Calculated properties

At the r2SCAN meta-GGA level, Co12GdB6 (R-3m) shows a magnetisation of 0.16 T and a spin polarisation at Fermi level of -30 %. As measured, it has a saturation moment per atom of 0.0884 μB.
At the r2SCAN+rVV10 level, AmCuBr6 (C2/m) shows a magnetisation of 0.19 T and a spin polarisation at Fermi level of 100 %.
At the r2SCAN+U level, Mn3Cr3Nb2O16 (P1) shows a magnetisation of 0.74 T.
At the r2SCAN+U level, RbLiCu2(SO4)2(OH)·H2O (Cm) shows a magnetisation of 0.052 T.
According to r2SCAN+U, Cu2FeO4 (I41/amd) has a magnetisation of 0.60 T and a spin polarisation at Fermi level of -99 %.
At the r2SCAN meta-GGA level, RuCo3Sc2 (R-3m) shows a magnetisation of 0.60 T and a spin polarisation at Fermi level of -54 %.
At the r2SCAN+U level, Sr10FeRu4O20 (I4/m) shows a magnetisation of 0.34 T and a spin polarisation at Fermi level of -100 %.
At the r2SCAN+U level, VTaAm2O6 (P21/c) shows a magnetisation of 0.92 T and a spin polarisation at Fermi level of 99 %.